As2B3GaN2 (space group Pmm2, No. 25) was studied in LDA (remark: doubtful: the gap is so narrow that the bands may be inverted), where its mean electron effective mass equals 0.50 m_e.
La3Tl (space group Pm-3m, No. 221) was studied in rev-vdW-DF2, where its density of states within about 0.2 eV of the Fermi level equals 1.315 states/eV per atom and its mean Fermi velocity equals 3.000 10⁵ m/s.
Within PET-MAD-S 1.6 (machine-learned potential), B1 InN is found to have a shear modulus (Hill average) of 105.7 GPa, a Young's modulus (Hill average) of 266.7 GPa, a Poisson's ratio (Hill average) of 0.262, a longitudinal speed of sound in a polycrystal of 6.209 km/s, a transverse speed of sound in a polycrystal of 3.527 km/s and an elastic Debye temperature of 501.8 K. In experiments on InN (P63mc), the Debye temperature is 660 K (calorimetric, fit over narrow temperature range, heat capacity Debye fit).
Within r²SCAN+D3(BJ), STeW (space group Pm, No. 6) is found to have a volume of 22 Å³/atom.